Calculated properties

Q: What does PBEsol give for the band of the Si-N stretch of NH2 bonded to Si (mixed with the motion of the slab's own bonds; 7 modes per cell) at the reacting site before the step N-H* + HfCl4 → N-HfCl3* + HCl on low-cristobalite SiO₂(101) (NH₂ coverage: 4.9 nm⁻²) (cell area 1.6 nm²) (remark: one of several forms of this termination)?
A: The average bond length for the stretching mode is 1.717 angstrom.

Task: estimate the rev-vdW-DF2 result for the surface step SiH₄* + F* → SiH₃* + HF* on the Si-terminated TaSi₂(101̄2) surface carrying 15.7 preadsorbed F per nm² (surface cell area 1.53 nm²) (remark: this method missed its lab check on clean surfaces' barriers; the surface itself rearranges; the layer rearranges into a lower form than its reference; the layer has a lower arrangement that the search missed; the search may have missed a lower arrangement of the layer; may include a further rebuilding of the surface; a lower path, on which other bonds change too, may exist).
Answer: reverse barrier height, Eb,rev, from products at infinite separation on the surface 1.45 eV

Q: What does transition-state theory on HSE06-D3(BJ)//r2SCAN+rVV10 with a CCSD(T) cluster correction give for the etch step (*N)2(*NH)Si(OH) + HCl(g) → (*N)2(*NH)SiCl + H2O(g) (HCl replacing OH) on β-Si₃N₄(0001) surface with 6.0 NH₂ groups and 6.0 NH groups per nm² (1.50 nm² surface cell) (remark: r2SCAN+rVV10 missed its lab check on barriers; a higher saddle may lie on the way; a proton is already shared or passed in the adsorbed state)?
A: The decadic logarithm of the barrier-crossing rate constant in s⁻¹ from the adsorbed state at 25 °C is -28.6, the decadic logarithm of the barrier-crossing rate constant in s⁻¹ from the adsorbed state at 250 °C is -10.6 and the decadic logarithm of the barrier-crossing rate constant in s⁻¹ from the adsorbed state at 600 °C is -0.9.

Q: What does HSE06 give for substitutional N on the O site in amorphous Ga-Zn-O (Ga:Zn = 5:1) (average over sites) (remark: a learned potential made the glass; not checked against measurements, and a related check on crystals missed; the RPA puts such levels lower in energy)?
A: The (1+/1−) defect level below the bottom of the conduction band is 1.56 eV.

Q: What does r2SCAN with semicore states give for a Ga atom (bonded to 4 O at 1.81 to 1.88 Å) in amorphous phase of In-Ga-Zn-O with 2:1:3 cation stoichiometry (quenched, defect-free, sample ID 7) (remark: such values missed their lab check; a learned potential made the glass)?
A: The quadrupole interaction constant C_Q of the ⁷¹Ga nucleus is -16.4 MHz.

Q: What does LDA on r2SCAN+rVV10 geometries give for a free-standing (101) film of 6 cation layers cut from tetragonal (P42/nmc) Hf0.5Zr0.5O2 (indexed on a 3.6 × 3.6 × 5.2 Å cell, Hf and Zr in alternate planes, with 2 H2O taken up on each face, doped with 2 Gd for Hf and 1 O vacancy per 45 Å² cell, dopants in the outermost cation layer at the face with the higher vacuum level before doping) (remark: not checked against measurements)?
A: The ΔE_sol (host + bixbyite Gd₂O₃ → doped host + monoclinic HfO₂) is -0.693 eV per Gd.

Q: What does r2SCAN on HSE06 geometries give for Ti at the Zr position paired with Sc at the Zr position (TiZr–ScZr) in monoclinic zirconium(IV) oxide (P2₁/c) (charge 0, spin 1/2, about C1 symmetry, nucleus: Sc with 7 O at 2.12 to 2.34 Å, part of the defect, 2.19 Å from the atom with the most spin) (remark: not checked against measurements; a lower, rearranged state exists)?
A: The e²qQ/h of ⁴⁵Sc is 15.7 MHz.

Task: estimate the DD-RSH-CAM result for Cd at the Al position (CdAl) in Al₈SbAs₇ (F4̄3m) (site 16e of an ordered alloy, neighbours 3×As and 1×Sb, ⟨d⟩ = 2.49 Å) (remark: this method missed its lab check on levels).
Answer: zero-phonon line for electron capture in charge state 0 0.95 eV, relaxation energy for electron capture in charge state 0 0.19 eV, mean phonon energy Eph for capture of an electron by the 0 charge state 35 meV, lower limit of the Huang-Rhys parameter for electron capture at q = 0 5.5, classical activation energy for non-radiative electron capture by a centre of charge 0 0.75 eV and vertical emission energy for radiative electron capture by the 0 state 0.76 eV

Task: estimate the HSE06 result for Pt at the Hf position (PtHf) in hafnium zirconate (HfZrO₄) (Pc) (ferroelectric orthorhombic phase with alternating (001) planes of Hf and Zr, q = -1, S = 1/2, near-C1 symmetry).
Answer: total net spin on hafnium atoms 0.00 electrons, total net spin on oxygen atoms 0.33 electrons, total net spin on platinum atoms 0.66 electrons and total net spin on zirconium atoms 0.01 electrons

Q: What does DD-RSH-CAM + a hydrogenic model with r2SCAN's band mass give for C at the Se position (CSe) in rock-salt lead monoselenide (remark: spin-orbit coupling matters here, and is left out; this method missed its lab check)?
A: The (0/1−) defect level above the top of the valence band is 0.00 eV, the (0/1−) defect level below the bottom of the conduction band is 0.54 eV, the (1−/2−) defect level above the top of the valence band is 0.00 eV and the (1−/2−) defect level below the bottom of the conduction band is 0.54 eV.

Task: estimate the RPBE ΔSCF on r2SCAN+rVV10 geometries result for a C atom (in CH3ClSi; bonded to 3 H and Si) of reacted SiMeCl3 (split into CH3ClSi (on O and Ru) and 2 × Cl (on Ru)) on O-precovered Ru(0001) (0.25 ML, hcp sites, 2×2) (0.99 nm⁻² coverage) (remark: not checked against measurements; other products may be lower).
Answer: core-level C 1s binding-energy shift (relative to C bonded to 3 H and Si in gaseous SiMeCl3, after adding the adsorbate-free surface's work function) -1.99 eV

Task: estimate the rev-vdW-DF2 result for a bilayer of MoSiGeN4 (N-Si-N-Mo-N-Ge-N from the bottom) on MoSi2N4 midway between AbBcBbA BcCaCcB and AbBcBbA CaAbAaC stacking (site order bottom to top, uppercase = anion, coherently strained layers) (remark: not checked against measurements).
Answer: stacking energy relative to AbBcBbA BcCaCcB 12.20 meV per unit cell, interlayer spacing d (between the facing atomic planes) 3.077 angstrom and Δφ (electrostatic potential in vacuum, above minus below) -572.8 mV